- LaRhP in I4$_1$md, #109, substitutional Sr impurity at the La site (Sr$_\text{La}$), 1/10 substitution: SevenNet-l3i5 (machine-learned potential) substitution energy 0.94 eV
- BaN$_3$Cl(010) in P2$_1$/m, #11, film thickness 6.7 Å: DFT-HSE06 surface energy per unit area 0.31 J m⁻²
- Co$_3$NiCu$_3$ in Imm2, #44: DFT-PBEsol lowest zone-center optical phonon frequency (negative if imaginary) 85.16 cm-1
- PtPd$_{14}$Bi in Amm2, #38, neutral vacancy on the Pd sublattice (V$_\text{Pd}$) (site 5 of 7), supercell size: 32 atoms: r2SCAN+rVV10+SOC near-Fermi-level density of states (DOS, window half-width ≈ 0.4 eV) 1.387 states/eV per atom